| Formula | Case | Theory | Remark | Energy relative to the polar o-phase (Pca2_1) [meV per formula unit] |
|---|---|---|---|---|
| antipolar orthorhombic (Pbca) Hf0.5Zr0.5O2 with Dy on 12.5% of the cation sites and compensating vacancies on 3.12% of the O sites | stress-free, one quasi-random Hf14Zr14Dy4O62 cell | HSE06 on r2SCAN+rVV10 geometries | not checked against measurements | 1.2 |
| tetragonal (P42/nmc) ZrO2 with Mn on 6.25% of the cation sites and compensating vacancies on 3.12% of the O sites | stress-free, one quasi-random Zr30Mn2O62 cell | LDA | the same calculation in r2SCAN+rVV10 missed its lab check | -26.2 |
| lanthanum and niobium co-doped HfO$_2$, antipolar orthorhombic phase (Pbca), at 3.12% and 3.12% of cation sites, respectively | unstressed, disorder represented by a single Hf$_{30}$LaNbO$_{64}$ quasirandom cell | PBEsol | not checked against measurements | -16.7 |
| Y,Ce-codoped t-HfO$_2$ (P42/nmc) with 6.25% Y and 3.12% Ce on the cation sublattice and 1.56% of O sites vacant for charge compensation | unstressed, disorder represented by a single Hf$_{29}$Y$_2$CeO$_{63}$ quasirandom cell | LDA | the same calculation in r2SCAN+rVV10 missed its lab check | 20.9 |
| non-polar orthorhombic (Pbcn) HfO2 with Zr on 25% of the cation sites, with the dopants filling adjacent cation planes in turn, normal to the polar phase's a axis | stress-free, Hf24Zr8O64 cell | LDA | not checked against measurements | 134.4 |
| tetragonal (P42/nmc) ZrO$_2$:Nb,N with Nb at a cation-site fraction of 12.5% and N at an anion-site fraction of 6.25% | unstressed, disorder represented by a single Zr$_{28}$Nb$_4$O$_{60}$N$_4$ quasirandom cell | LDA | the same calculation in r2SCAN+rVV10 missed its lab check | 20.3 |
| Fe-substituted Pbca HfO$_2$ (antipolar orthorhombic), Fe/(all cations) = 12.5%, compensating O vacancy site fraction = 3.12% | unstressed, disorder represented by a single Hf$_{28}$Fe$_4$O$_{62}$ quasirandom cell | HSE06 on r2SCAN+rVV10 geometries | not checked against measurements; an electronic state is unsure | 5.0 |
| P21/c HfO$_2$ co-doped with 3.12% Ta on the cation sublattice and 1.56% N on the anion sublattice | unstressed, disorder represented by a single Hf$_{31}$TaO$_{63}$N quasirandom cell | r2SCAN+rVV10 | not checked against measurements | -48.2 |